DFT results

NbPb2ScO6 in Amm2, under biaxial strain of -4.5% in the (100) plane by PBE → lattice parameter a 8.377 Å, b 5.624 Å, unit cell dimension c 5.752 Å, ρ 7.944 g/cm³, nearest-neighbor distance averaged over all atoms 2.043 Å, shortest Sc–neighbor distance in the first coordination shell 1.974 Å
scheelite-type TcKO4, at p = 9 GPa by PBE → lattice parameter a 5.362 Å, unit cell dimension c 11.98 Å, ρ 3.877 g/cm³, nearest-neighbor distance averaged over all atoms 1.864 Å, shortest K–neighbor distance in the first coordination shell 2.595 Å, maximum distance from K to its first-shell neighbors 2.636 Å; vs measured: TcKO4 (scheelite, I41/a) at ambient pressure: a = 5.654 Å (X-ray diffraction)